Simulation summary

[LDA] Hg2SSe (R3m, #160) (remark: doubtful): lattice constant c = 20.68 Å
[PBE+D3] Cd2SSe (R3m), +1.5% biaxial strain in the (0001) plane: mean electron effective mass = 0.08 m_e
[SevenNet-l3i5 (machine-learned potential)] intermetallic PtNi (P-3m1, #164): volume = 14.2 Å³/atom
[HSE06@PBE] SnGeS4 (P-3m1, #164), +3.38% shear strain between [11-20] and [0001]: calculated smallest direct gap = 1.772 eV
[PBEsol] intermetallic Pd2Sn (P6_3/mmc, #194), at 10 GPa: density of states within about 0.2 eV of the Fermi level = 0.393 states/eV per atom
[WC] BaB2SnO6 (R-3, #148): volume = 13.0 Å³/atom
[PBEsol] strontium calcium titanium oxide (SrCaTi2O6) (I-42m, #121), +0.8% biaxial strain in the (001) plane (remark: doubtful): mean electron effective mass = 0.78 m_e
[LDA] cobalt diiodide (CoI2) (P-3m1, #164), at 1 GPa: net magnetic moment = 0.32 μB/atom